DFT results

Cd2B2O5 (space group P-1) by DFT-r2SCAN -> calculated E_g 3.2 eV
CaYNi4 (space group F-43m) by DFT-r2SCAN -> calculated E_g 0.0 eV
CoO2H (cobalt(III) oxyhydroxide) (space group R-3m) by r2SCAN+U -> calculated E_g 2.7 eV
TlBiSb2O8 (space group C2) by DFT-HSE06 -> calculated E_g 2.5 eV
Cs2S3 (dicesium trisulfide) (space group Cmc21) by DFT-HSE06 -> calculated E_g 2.4 eV
KLuO2 (space group R-3m) by DFT-HSE06 -> calculated E_g 5.4 eV
Cs2CuHS2 (space group P21/m) by DFT-HSE06 -> calculated E_g 2.7 eV
KGaH2 (space group P3121) by DFT-r2SCAN -> calculated E_g 2.6 eV